As1 Bi3 Se2(010) slab (space group C2/c, no. 15), slab thickness = 20.7 Å; r2SCAN; surface energy: 0.17 J/m^2
Al2 C3 Th2(010) slab (space group Pnnm, no. 58), slab thickness = 11.5 Å; PET-MAD-S 1.6 (machine-learned potential); surface energy: 2.18 J/m^2
Ag4 O5 Te1(100) slab (space group I4/m, no. 87), slab thickness = 12.4 Å; SevenNet-0 (machine-learned potential); surface energy: 0.61 J/m^2
CuZnAs (space group F-43m), (110) surface, 10.1 Å film; r2SCAN; surface energy: 0.82 J/m^2
CsRbTlSb (space group Imm2), (010) surface, 6.2 Å film; r2SCAN; surface energy: 0.15 J/m^2
Mg2La8In (space group C2/m), (110) surface, 10.4 Å film; r2SCAN+SOC; surface energy: 0.87 J/m^2
Hf6 Mn1 Zn5(001) slab (space group Immm, no. 71), slab thickness = 6.8 Å; PBEsol; surface energy: 1.89 J/m^2
CuHgSI (space group Pna21), (010) surface, 4.2 Å film; PBEsol; surface energy: 0.21 J/m^2